Calculations on MnZnTe2 (11-20) [R3m, rhombohedral] (6.5 Å thin film) with GGA-PBE (remark: not the ground state) yield a largest spin moment on one atom of 4.556 μB.
Calculations on Zr_Hf in 1T-hafnium disulfide (1 out of 9) with PBE+D3(BJ)-ATM yield a substitution energy of 0.05 eV.
With MACE-MPA-0 (machine-learned potential), we obtain for a 2D slab of NbWTe4 [Cm, monoclinic] (thickness 1 layer) (remark: doubtful: it includes the strain energy of another functional's geometry) a formation energy of -0.27 eV per atom.
With GGA-PBE, we obtain for S_N (next to 1 Ga and 3 In) in ordered In0.5Ga0.5N [P3m1, trigonal] (+1% biaxial strain in the (0001) plane (indexed on the ordered cell), 1 in 18) (remark: doubtful: it includes the strain energy of another functional's geometry) a substitution energy of 0.94 eV.
With WC, we obtain for ordered GaP0.4As0.6 (100) [Imm2, orthorhombic] (3.9 Å thin film) (remark: doubtful: it includes the strain energy of another functional's geometry) a surface energy of 0.64 J/m².
Calculations on V_O[0] (6-fold site) in 6H-perovskite LiBa3Ru2O9 (vs. pure elements, 30 atoms/cell) with MACE-MPA-0 (machine-learned potential) (remark: not the ground state) yield a formation energy of 2.27 eV.
Calculations on Te_P (next to 2 Al and 2 Ga) in GaAlInP2As [Cm, monoclinic] (1 out of 12) with r²SCAN yield a calculated widest gap near the Fermi level of 1.329 eV and a calculated gap between filled and empty levels of 0.000 eV.
With GGA-PBEsol, we obtain for Si_P (site 2 of 2) in ordered Ta0.5Nb0.5P [Pc, monoclinic] (Si doping level: 6.25%) a lattice constant a of 4.706 Å, a lattice constant b of 4.709 Å, a lattice constant c of 6.092 Å, a mean distance from the doped site to its 6 nearest neighbours of 2.556 Å and a change in volume per atom of 0.312 %.
Calculations on Ta3Nb3AsP5 [Cm, monoclinic] with GGA-PBEsol yield an energy of mixing from TaNbP2 and TaNbAs2 in the Cm structure of 5.334 meV/atom.
Calculations on BaSr2Sn3O9 [P-3m1, trigonal] with GGA-PBE (remark: doubtful) yield a hole mass (harmonic mean over directions) of 1.022 m_e.
With HSE06@PBE, we obtain for a sheet of SnBeS2 [Cm] (4 layers) a calculated band gap of 1.94 eV.
Calculations on a 2D slab of CrGaS2Br2 [Pmm2, orthorhombic] (thickness 1 layer) with DFT-LDA yield an electron affinity of 5.59 eV.
Calculations on InSbSeTe2 [R3m, rhombohedral] with r2SCAN+D3(BJ) yield a calculated widest gap near the Fermi level of 0.508 eV and a calculated gap between filled and empty levels of 0.508 eV.
With PBE0@PBE, we obtain for the (010) surface of In2Al2PAs3 [Cm] (6.2 Å film) an electron affinity of 4.31 eV.
Calculations on alpha-quartz germanium dioxide (0001) [P3221, trigonal] (5.7 Å thin film) with PBE+D3(BJ) (remark: doubtful: it includes the strain energy of another functional's geometry) yield a surface energy of 1.76 J/m².
Calculations on GaAlIn3Sb5 [Cm, monoclinic] with PBE+D4 yield an energy of mixing from GaAl4Sb5 and GaIn4Sb5 in the Imm2 structure of 2.461 meV/atom.
Calculations on C49 titanium disilicide (001) [Cmcm, orthorhombic] (7.2 Å thin film) with GGA-PBEsol (remark: doubtful: it includes the strain energy of another functional's geometry) yield a surface energy of 1.88 J/m².
With r2SCAN+rVV10, we obtain for the (100) surface of NiIrSi2 [Pmn21] (6.9 Å film) (remark: doubtful: it includes the strain energy of another functional's geometry) a surface energy of 2.45 J/m².
Calculations on PbMgSe2 (11-20) [R-3m, rhombohedral] (8.1 Å thin film) with HSE06@PBE yield an ionization energy of 5.55 eV.
With GGA-PBEsol, we obtain for PbGeCSi (11-20) [P3m1, trigonal] (7.6 Å thin film) a mean distance to the nearest neighbour of 2.070 Å, a distance between the film's outermost nuclei of 6.891 Å and a shortest distance between two atoms of 1.768 Å.
Calculations on a neutral N vacancy (site 1 of 2) in Ta2N [P-31m] (27-atom cell) with GGA-PBEsol yield a density of states within about 0.4 eV of the Fermi level of 0.466 states/eV per atom.
Calculations on TiCo2Mn [Fm-3m, cubic] with MACE-MPA-0 (machine-learned potential) yield a volume of 12.6 Å³ per atom.
With GGA-PBE, we obtain for a slab cut parallel to the (0001) plane of copper (roughly 8 Å in thickness, outermost Cu sites occupied by Pd) a density of states within about 0.2 eV of the Fermi level of 0.420 states/eV per atom.
Calculations on FePtSi4 (11-20) [R-3m, rhombohedral] (3.8 Å thin film) with GGA-PBEsol (remark: doubtful) yield a density of states within about 0.2 eV of the Fermi level of 0.557 states/eV per atom.
With SevenNet-l3i5 (machine-learned potential), we obtain for ordered InSe0.5S0.5 [P63mc, hexagonal] (remark: doubtful: it includes the strain energy of another functional's geometry) a formation energy of -0.52 eV per atom.
Experiment gives unstrained WSe2 (2H, P63/mmc) a = 3.282, c = 12.937 Å. Calculations on 2H-tungsten diselenide (ε_biaxial = +4.5%, strain plane (0001)) with PBE+D3(BJ) yield a lattice constant a of 3.428 Å and a lattice constant c of 12.58 Å.
Calculations on V_Ni[0] in Co2NiSi6 [P-3m1, trigonal] (supercell of 36 atoms) with GGA-PBE yield a mean outward shift of the defect site's first shell of neighbours of -0.077 Å and a largest shift of a host atom of 0.103 Å.
Calculations on Zr2Ir (101) [I4/mcm, tetragonal] (6.4 Å thin film) with GGA-PBEsol yield a surface energy of 2.01 J/m².
With PET-OMat-S (machine-learned potential), we obtain for V_Ta[0] (site 1 of 2) in NaLiTa2O6 [R3, rhombohedral] (vs. pure elements, 40 atoms/cell) a formation energy of 17.03 eV.
Calculations on Ga_i[0] in MgSc2Ga2 [P4/mbm, tetragonal] (supercell of 30 atoms) with DFT-LDA yield a density of states within about 0.4 eV of the Fermi level of 0.630 states/eV per atom.
With PBE0@PBE, we obtain for the (100) surface of SnGeO4 [Cmmm] (16.3 Å film) an ionization energy of 9.62 eV.
Calculations on BaLiAgGeSe4 [I-4, tetragonal] with MACE-MPA-0 (machine-learned potential) yield a formation energy of -0.94 eV per atom.